Computed values

compound & symmetry & case & theory & remark & result \\
\hline
Ti2Mo3S10 & Cm & - & DFT-r2SCAN & doubtful: it includes the strain energy of another functional's geometry & formation enthalpy -1.11 eV/atom \\
Mn₂PtNi₅ & Pbam & neutral Vac_Pt, 32-atom supercell & DFT-r2SCAN & - & density of states N(E) averaged over approximately EF ± 0.4 eV 0.693 states/eV per atom; spin polarization P close to the Fermi level -39.16 %; net spin magnetisation per cell 44.59 Bohr magnetons; largest local magnetic moment (spin contribution) 3.795 Bohr magnetons \\
Cr₂C & R3̄m & (112̄0) slab, d_slab = 6.9 Å & DFT-PBEsol & - & density of states N(E) averaged over approximately EF ± 0.2 eV 1.058 states/eV per atom; spin polarization P close to the Fermi level 6.14 %; largest local magnetic moment (spin contribution) 0.929 Bohr magnetons \\
ordered Sn₀.₁Ge₀.₉ & Cm & In_Ge (site 4 of 5), 1-in-27 replacement & DFT-r2SCAN & - & substitution energy E_sub 0.46 eV \\